[r²SCAN+rVV10] Ba4IrI2Br [P2/m]: plasma energy ħω_p = 2.23 eV, RMS Fermi velocity = 3.71 ×10⁵ m/s, bulk resistivity × electron mean free path = 38.4 ×10⁻¹⁶ Ω m², lowest plasma frequency ωp = 0.89 eV, ħω_p (max) = 3.46 eV, electrical resistivity times electron mean free path (ρ·λ) for transport along the best axis = 16.5 ×10⁻¹⁶ Ω m²
[r²SCAN] intermetallic ScRh2Zn [P4/mmm]: plasma energy ħω_p = 5.08 eV, RMS Fermi velocity = 6.65 ×10⁵ m/s, bulk resistivity × electron mean free path = 13.2 ×10⁻¹⁶ Ω m², lowest plasma frequency ωp = 4.75 eV, ħω_p (max) = 5.69 eV, electrical resistivity times electron mean free path (ρ·λ) for transport along the best axis = 10.6 ×10⁻¹⁶ Ω m²
[r²SCAN] intermetallic Nb2Ru5Ir [Pbam]: plasma energy ħω_p = 6.25 eV, RMS Fermi velocity = 4.70 ×10⁵ m/s, bulk resistivity × electron mean free path = 6.54 ×10⁻¹⁶ Ω m², lowest plasma frequency ωp = 5.99 eV, ħω_p (max) = 6.57 eV, electrical resistivity times electron mean free path (ρ·λ) for transport along the best axis = 5.94 ×10⁻¹⁶ Ω m²
[r²SCAN] Ba4CaTa3O12 [Im-3m]: plasma energy ħω_p = 2.15 eV, RMS Fermi velocity = 3.03 ×10⁵ m/s, bulk resistivity × electron mean free path = 33.8 ×10⁻¹⁶ Ω m²
[r²SCAN] intermetallic TiRhPdAl [I-4m2]: plasma energy ħω_p = 2.36 eV, RMS Fermi velocity = 3.15 ×10⁵ m/s, bulk resistivity × electron mean free path = 30.1 ×10⁻¹⁶ Ω m², lowest plasma frequency ωp = 1.87 eV, ħω_p (max) = 3.11 eV, electrical resistivity times electron mean free path (ρ·λ) for transport along the best axis = 18.7 ×10⁻¹⁶ Ω m²
[r²SCAN] TmCo2B2C [I4/mmm]: plasma energy ħω_p = 3.22 eV, RMS Fermi velocity = 3.04 ×10⁵ m/s, bulk resistivity × electron mean free path = 15.4 ×10⁻¹⁶ Ω m², lowest plasma frequency ωp = 2.59 eV, ħω_p (max) = 3.49 eV, electrical resistivity times electron mean free path (ρ·λ) for transport along the best axis = 13.2 ×10⁻¹⁶ Ω m²
[r²SCAN] Ta2Cr3Co [R-3m]: plasma energy ħω_p = 3.98 eV, RMS Fermi velocity = 3.40 ×10⁵ m/s, bulk resistivity × electron mean free path = 11.1 ×10⁻¹⁶ Ω m², lowest plasma frequency ωp = 3.89 eV, ħω_p (max) = 4.02 eV, electrical resistivity times electron mean free path (ρ·λ) for transport along the best axis = 11.0 ×10⁻¹⁶ Ω m²
[r²SCAN] Ca3Ga2Si2 (calcium gallium silicide) [Immm]: plasma energy ħω_p = 2.74 eV, RMS Fermi velocity = 5.40 ×10⁵ m/s, bulk resistivity × electron mean free path = 36.3 ×10⁻¹⁶ Ω m², lowest plasma frequency ωp = 1.26 eV, ħω_p (max) = 3.35 eV, electrical resistivity times electron mean free path (ρ·λ) for transport along the best axis = 22.2 ×10⁻¹⁶ Ω m²
[r²SCAN] Y3SiSe2 [Immm]: plasma energy ħω_p = 3.91 eV, RMS Fermi velocity = 7.20 ×10⁵ m/s, bulk resistivity × electron mean free path = 23.7 ×10⁻¹⁶ Ω m², lowest plasma frequency ωp = 3.58 eV, ħω_p (max) = 4.33 eV, electrical resistivity times electron mean free path (ρ·λ) for transport along the best axis = 20.6 ×10⁻¹⁶ Ω m²
[r²SCAN] HfMn2SiC [Cmcm]: plasma energy ħω_p = 2.42 eV, RMS Fermi velocity = 2.34 ×10⁵ m/s, bulk resistivity × electron mean free path = 21.9 ×10⁻¹⁶ Ω m², lowest plasma frequency ωp = 1.95 eV, ħω_p (max) = 2.78 eV, electrical resistivity times electron mean free path (ρ·λ) for transport along the best axis = 18.5 ×10⁻¹⁶ Ω m²
[r²SCAN] TiNb6Mo3 [P21/m]: plasma energy ħω_p = 4.23 eV, RMS Fermi velocity = 3.54 ×10⁵ m/s, bulk resistivity × electron mean free path = 11.1 ×10⁻¹⁶ Ω m², lowest plasma frequency ωp = 4.09 eV, ħω_p (max) = 4.35 eV, electrical resistivity times electron mean free path (ρ·λ) for transport along the best axis = 10.5 ×10⁻¹⁶ Ω m²
[r²SCAN] intermetallic Sc4Pd2AuZn [R-3m]: plasma energy ħω_p = 4.92 eV, RMS Fermi velocity = 5.18 ×10⁵ m/s, bulk resistivity × electron mean free path = 11.1 ×10⁻¹⁶ Ω m², lowest plasma frequency ωp = 4.55 eV, ħω_p (max) = 5.09 eV, electrical resistivity times electron mean free path (ρ·λ) for transport along the best axis = 10.4 ×10⁻¹⁶ Ω m²
[r²SCAN] GdY2Rh2PdTl3 [Amm2]: plasma energy ħω_p = 3.42 eV, RMS Fermi velocity = 4.12 ×10⁵ m/s, bulk resistivity × electron mean free path = 19.3 ×10⁻¹⁶ Ω m², lowest plasma frequency ωp = 2.82 eV, ħω_p (max) = 4.27 eV, electrical resistivity times electron mean free path (ρ·λ) for transport along the best axis = 13.7 ×10⁻¹⁶ Ω m²
[r²SCAN] intermetallic YZr2Cu9 [R-3m]: plasma energy ħω_p = 3.05 eV, RMS Fermi velocity = 2.73 ×10⁵ m/s, bulk resistivity × electron mean free path = 15.4 ×10⁻¹⁶ Ω m², lowest plasma frequency ωp = 2.64 eV, ħω_p (max) = 3.24 eV, electrical resistivity times electron mean free path (ρ·λ) for transport along the best axis = 13.5 ×10⁻¹⁶ Ω m²
[r²SCAN] Au2InGa [P21/m]: plasma energy ħω_p = 6.82 eV, RMS Fermi velocity = 11.2 ×10⁵ m/s, bulk resistivity × electron mean free path = 12.4 ×10⁻¹⁶ Ω m², lowest plasma frequency ωp = 6.00 eV, ħω_p (max) = 7.62 eV, electrical resistivity times electron mean free path (ρ·λ) for transport along the best axis = 10.4 ×10⁻¹⁶ Ω m²
[r²SCAN+U] A-site-ordered perovskite YCu3Mn4O12: plasma energy ħω_p = 2.01 eV, RMS Fermi velocity = 2.96 ×10⁵ m/s, bulk resistivity × electron mean free path = 39.1 ×10⁻¹⁶ Ω m², spin polarisation of the current = 100 %
[r²SCAN] Y2V4Al3C3 (yttrium vanadium aluminum carbide) [C2/c]: plasma energy ħω_p = 1.93 eV, RMS Fermi velocity = 1.75 ×10⁵ m/s, bulk resistivity × electron mean free path = 24.8 ×10⁻¹⁶ Ω m², lowest plasma frequency ωp = 1.71 eV, ħω_p (max) = 2.23 eV, electrical resistivity times electron mean free path (ρ·λ) for transport along the best axis = 19.4 ×10⁻¹⁶ Ω m²
[r²SCAN] intermetallic Sc6Ni2Cu [Immm]: plasma energy ħω_p = 1.53 eV, RMS Fermi velocity = 1.22 ×10⁵ m/s, bulk resistivity × electron mean free path = 29.4 ×10⁻¹⁶ Ω m², lowest plasma frequency ωp = 1.43 eV, ħω_p (max) = 1.59 eV, electrical resistivity times electron mean free path (ρ·λ) for transport along the best axis = 26.9 ×10⁻¹⁶ Ω m²
[r²SCAN] VSnSb (vanadium tin antimonide) [Fddd]: plasma energy ħω_p = 1.96 eV, RMS Fermi velocity = 2.24 ×10⁵ m/s, bulk resistivity × electron mean free path = 33.4 ×10⁻¹⁶ Ω m², lowest plasma frequency ωp = 1.51 eV, ħω_p (max) = 2.52 eV, electrical resistivity times electron mean free path (ρ·λ) for transport along the best axis = 21.1 ×10⁻¹⁶ Ω m²
[r²SCAN] Nb2VGe6 (niobium vanadium germanide) [C222]: plasma energy ħω_p = 2.26 eV, RMS Fermi velocity = 2.93 ×10⁵ m/s, bulk resistivity × electron mean free path = 31.3 ×10⁻¹⁶ Ω m², lowest plasma frequency ωp = 2.05 eV, ħω_p (max) = 2.38 eV, electrical resistivity times electron mean free path (ρ·λ) for transport along the best axis = 29.1 ×10⁻¹⁶ Ω m²
[r²SCAN] CoMn3N4 [I-42m]: plasma energy ħω_p = 2.53 eV, RMS Fermi velocity = 2.50 ×10⁵ m/s, bulk resistivity × electron mean free path = 20.8 ×10⁻¹⁶ Ω m², lowest plasma frequency ωp = 2.41 eV, ħω_p (max) = 2.59 eV, electrical resistivity times electron mean free path (ρ·λ) for transport along the best axis = 20.6 ×10⁻¹⁶ Ω m²
[r²SCAN] intermetallic Y4NiAg3 [P4/mmm]: plasma energy ħω_p = 4.99 eV, RMS Fermi velocity = 5.77 ×10⁵ m/s, bulk resistivity × electron mean free path = 11.8 ×10⁻¹⁶ Ω m², lowest plasma frequency ωp = 4.96 eV, ħω_p (max) = 5.00 eV, electrical resistivity times electron mean free path (ρ·λ) for transport along the best axis = 11.4 ×10⁻¹⁶ Ω m²
[r²SCAN] Zr6MnAs2 (zirconium manganese arsenide) [P-62m]: plasma energy ħω_p = 2.05 eV, RMS Fermi velocity = 2.32 ×10⁵ m/s, bulk resistivity × electron mean free path = 29.3 ×10⁻¹⁶ Ω m², lowest plasma frequency ωp = 1.57 eV, ħω_p (max) = 2.77 eV, electrical resistivity times electron mean free path (ρ·λ) for transport along the best axis = 16.7 ×10⁻¹⁶ Ω m²
[r²SCAN] Sc6Pt5Ga [P2/m]: plasma energy ħω_p = 4.73 eV, RMS Fermi velocity = 5.27 ×10⁵ m/s, bulk resistivity × electron mean free path = 12.4 ×10⁻¹⁶ Ω m², lowest plasma frequency ωp = 4.38 eV, ħω_p (max) = 5.03 eV, electrical resistivity times electron mean free path (ρ·λ) for transport along the best axis = 11.0 ×10⁻¹⁶ Ω m²
[r²SCAN] Ca2Zn4AlSi3 [P-4m2]: plasma energy ħω_p = 4.12 eV, RMS Fermi velocity = 7.76 ×10⁵ m/s, bulk resistivity × electron mean free path = 26.1 ×10⁻¹⁶ Ω m², lowest plasma frequency ωp = 1.64 eV, ħω_p (max) = 4.91 eV, electrical resistivity times electron mean free path (ρ·λ) for transport along the best axis = 19.0 ×10⁻¹⁶ Ω m²
[r²SCAN+rVV10] Sr4La2Sb3O2 [I4/mmm]: plasma energy ħω_p = 2.04 eV, RMS Fermi velocity = 3.54 ×10⁵ m/s, bulk resistivity × electron mean free path = 45.6 ×10⁻¹⁶ Ω m², lowest plasma frequency ωp = 0.26 eV, ħω_p (max) = 2.50 eV, electrical resistivity times electron mean free path (ρ·λ) for transport along the best axis = 30.6 ×10⁻¹⁶ Ω m²
[r²SCAN] Sc4CuAgGa2 [R-3m]: plasma energy ħω_p = 3.43 eV, RMS Fermi velocity = 4.05 ×10⁵ m/s, bulk resistivity × electron mean free path = 17.5 ×10⁻¹⁶ Ω m², lowest plasma frequency ωp = 3.41 eV, ħω_p (max) = 3.47 eV, electrical resistivity times electron mean free path (ρ·λ) for transport along the best axis = 17.3 ×10⁻¹⁶ Ω m²
[r²SCAN+rVV10] Rb3Ag2PdBr9 [P-3m1]: plasma energy ħω_p = 1.82 eV, RMS Fermi velocity = 3.95 ×10⁵ m/s, bulk resistivity × electron mean free path = 60.4 ×10⁻¹⁶ Ω m², lowest plasma frequency ωp = 1.80 eV, ħω_p (max) = 1.87 eV, electrical resistivity times electron mean free path (ρ·λ) for transport along the best axis = 56.4 ×10⁻¹⁶ Ω m²
[r²SCAN] FeCoGa2 [P4/mmm]: plasma energy ħω_p = 2.83 eV, RMS Fermi velocity = 4.05 ×10⁵ m/s, bulk resistivity × electron mean free path = 25.9 ×10⁻¹⁶ Ω m², lowest plasma frequency ωp = 2.71 eV, ħω_p (max) = 3.05 eV, electrical resistivity times electron mean free path (ρ·λ) for transport along the best axis = 25.1 ×10⁻¹⁶ Ω m²
[r²SCAN] ScTi2Ni2 [P4/mbm]: plasma energy ħω_p = 2.40 eV, RMS Fermi velocity = 2.04 ×10⁵ m/s, bulk resistivity × electron mean free path = 18.6 ×10⁻¹⁶ Ω m², lowest plasma frequency ωp = 2.39 eV, ħω_p (max) = 2.42 eV, electrical resistivity times electron mean free path (ρ·λ) for transport along the best axis = 18.0 ×10⁻¹⁶ Ω m²
[r²SCAN] MnAgZn3 [Cmcm]: plasma energy ħω_p = 4.09 eV, RMS Fermi velocity = 6.44 ×10⁵ m/s, bulk resistivity × electron mean free path = 20.5 ×10⁻¹⁶ Ω m², lowest plasma frequency ωp = 3.17 eV, ħω_p (max) = 4.61 eV, electrical resistivity times electron mean free path (ρ·λ) for transport along the best axis = 16.9 ×10⁻¹⁶ Ω m²
[r²SCAN] intermetallic ScAl2Sn [I4/mmm]: plasma energy ħω_p = 5.28 eV, RMS Fermi velocity = 8.19 ×10⁵ m/s, bulk resistivity × electron mean free path = 15.0 ×10⁻¹⁶ Ω m², lowest plasma frequency ωp = 5.26 eV, ħω_p (max) = 5.29 eV, electrical resistivity times electron mean free path (ρ·λ) for transport along the best axis = 14.7 ×10⁻¹⁶ Ω m²